DFT results

GeTe, neutral Te vacancy in a sheet, 36-atom cell by GGA-PBEsol → vertical distance between the top and bottom atoms 3.165 Å, average outward relaxation of the first-neighbor shell around the defect -0.304 Å, maximum change in position of a host atom 0.848 Å
Sb2Se2Te, neutral Sb vacancy in a sheet, 35-atom cell by GGA-PBEsol → vertical distance between the top and bottom atoms 7.108 Å, average outward relaxation of the first-neighbor shell around the defect 0.025 Å, maximum change in position of a host atom 0.212 Å